DFT-r2SCAN predicts that Cs1 K1 Mg4 Rb2 Sb4 (#107) has an ε(0) of 11.1.
HSEsol gives C2 Ga1 P1 Ta4 (#187) a volume per atom of 13.5 Å^3/atom.
DFT-r2SCAN gives Ge2 Sn1 (#164) ((0001) plane strained biaxially by -0.5%) a unit cell dimension a of 4.212 Å, a unit-cell edge length c of 10.40 Å, a ρ of 5.489 g/cc, an avg. NN distance rNN of 2.509 Å, a minimum first-shell distance around Ge of 2.459 Å and a longest center-to-vertex distance in the Ge coordination polyhedron of 2.609 Å.
SCAN+rVV10 predicts that Be1 Br4 Li2 (#121) has a formation energy of -1.65 eV/atom.
DFT-PBEsol predicts that Al1 In7 N4 P4 (#156) (remark: without LO-TO splitting) has a maximum zone-center phonon frequency (no LO-TO splitting) of 538 cm^-1.
DFT-HSE06 predicts that Hg2 Mg1 Pb1 S4 (#121) has a volume per atom of 27.2 Å^3/atom.
HSE03 gives Ag3 Ni2 Zr1 (#191) a lowest zone-center optical phonon frequency (negative if imaginary) of -74.89 cm^-1.
PBEsol+D3(BJ)+SOC gives Al2 As1 In2 P1 Sb2 (#25) a formation energy of -0.10 eV/atom.
r²SCAN+rVV10 predicts that ScNiF6 (R-3) has a volume per atom of 12.3 Å^3/atom.
PET-OMAD-S (machine-learned potential) predicts that Hf1 O6 Sc2 Sr1 (#164) has an incompressibility of 148 GPa.
DFT-HSE06 predicts that Al2 Nb1 (#191) has a density of states within about 0.4 eV of the Fermi energy of 0.538 states/eV per atom.
DFT-HSE06 gives Al1 In1 N2 (#31) a theoretical band-gap energy of 2.22 eV. Experiment gives Al0.5In0.5N (alloy, wurtzite, P63mc) an optical gap of 2.56 eV (film, sputtered on sapphire, degenerate n-type 10^20-10^21 cm-3, Burstein-Moss shifted).
DFT (LDA) predicts that Cu2Al2SeSTe2 (C2) has a formation energy of -0.50 eV/atom.
DFT-PBEsol predicts that As1 Lu2 O2 Sb1 Zn2 (#99) (remark: without LO-TO splitting) has a maximum zone-center phonon frequency (no LO-TO splitting) of 501 cm^-1.
DFT-PBEsol gives ZrCo2P2 (I4/mmm) a net magnetization of 0.19 μB per atom.
DFT-r2SCAN predicts that Au2 Ni1 Si1 (#139) has a volume per atom of 14.7 Å^3/atom.
DFT-PBEsol gives TaW5Rh2 (P-4m2) (remark: without LO-TO splitting) a maximum zone-center phonon frequency (no LO-TO splitting) of 274 cm^-1.
DFT-PBEsol gives Al2 Ba1 Ga2 O8 Sr1 (#147) (remark: without LO-TO splitting) a maximum zone-center phonon frequency (no LO-TO splitting) of 893 cm^-1.
r²SCAN+rVV10 predicts that Ir5Ru3 (P4/mmm) has a theoretical band-gap energy of 0.00 eV.
SevenNet-0 (machine-learned potential) predicts that wurtzite SiGe (at 1.5 GPa) has a volume per atom of 21.7 Å^3/atom.
rev-vdW-DF2 gives Co1 S6 V2 (#12) a net magnetization of 0.10 μB per atom.
DFT-r2SCAN gives C2 Ge3 Si5 (#160) (at 4 GPa) a unit cell dimension a of 3.526 Å, a unit-cell edge length c of 44.48 Å, a ρ of 3.978 g/cc and an avg. NN distance rNN of 2.083 Å.
DFT-r2SCAN gives As2 Cu2 Pb1 Sr1 (#164) (remark: without LO-TO splitting) a maximum zone-center phonon frequency (no LO-TO splitting) of 199 cm^-1.
DFT-HSE06 gives Sc3GaAl2N6 (P3m1) (on the lattice of In3GaAl2N6) a lowest zone-center optical phonon frequency (negative if imaginary) of 72.69 cm^-1.